{"formula": "monoanion [Ce(SO₄)₂(H₂O)₆]⁻ in water solution", "case": "tricapped trigonal prismatic, doublet, ligand bound by 3 sulfuryl O; ligand, in any protonation state: sulfate", "xc": "B3LYP-D4/C-PCM with no outer waters", "shortest bond length from Ce to the ligand's sulfuryl O [Å]": 2.461, "longest bond length from Ce to the ligand's sulfuryl O [Å]": 2.579, "shortest bond length from Ce to water [Å]": 2.606, "longest bond length from Ce to water [Å]": 2.643}